compound	symmetry	case	theory	remark	result
rocksalt titanium mononitride	Fm-3m	interstitial H, ground-state configuration along the migration path	RPBE	a rival form or path lies close; not checked against measurements	trace of the relaxation volume tensor 3.0 Å³
clean Si(001)-2×1, with one Sn atom in the nearest like top site that isn't bonded to the site	-	reaction AsH3(g) → AsH2* + H* (dissociative adsorption) at the two atoms of one dimer (bare Si and bare Si), 2.36 nm² cell	r2SCAN+rVV10	the adsorbed state is at another site	change in activation energy on including ZPE, with the adsorbed state as the initial state -0.08 eV; ZPE contribution to the adsorption energy of the precursor state before reaction 0.07 eV